DFT results

At the r2SCAN+rVV10 level, Y₁ on H-passivated diamond(111) (one H per top C atom) shows a distance to the nearest H atom (at its lowest site) of 2.87 Å, a height above the clean surface's outermost atom (at its lowest site) of 2.79 Å, a Bader charge (at its lowest site) of 0.11 e and a magnitude of its Hirshfeld spin moment (at its lowest site) of 0.90 μB.

At the r2SCAN+rVV10 level, a single Si adatom on 4H-SiC(0001), with one H on each top Si atom (remark: the adatom is metastable, as it's lower once it enters or rearranges the surface; it has partly or wholly broken a bond of the surface) shows a distance to the nearest H atom (at its lowest site) of 1.51 Å, a height above the clean surface's outermost atom (at its lowest site) of 0.96 Å, a Bader charge (at its lowest site) of 0.80 e and a magnitude of its Hirshfeld spin moment (at its lowest site) of 0.00 μB.